First-principles data

Compound  Case  Theory  Remark  Result
amorphous mixed oxide of indium, gallium and zinc in the atomic proportions 4:1:1  nearest metal to an H on metal at an O vacancy holding one H (charge +1)  LAK ΔSCF on r2SCAN geometries  not checked against measurements; a learned potential made the glass; some sites include a lasting rearrangement of the glass  scatter (1σ) of the core-level In 3d binding-energy shift (over 14 sites where that is In) 0.17 eV
amorphous InGaZnO4  metal with a share of the trapped electrons at interstitial H (charge -1; with two electrons trapped on metals)  LAK ΔSCF on r2SCAN geometries  not checked against measurements; a learned potential made the glass; some sites may ionize in a larger cell; some sites aren't minima in HSE06; most sites include a lasting rearrangement of the glass; most sites are probably less stable than at charge +1  scatter (1σ) of the core-level In 3d binding-energy shift (over 68 sites where that is In) 0.28 eV; scatter (1σ) of the core-level Zn 2p binding-energy shift (over 24 sites where that is Zn) 0.36 eV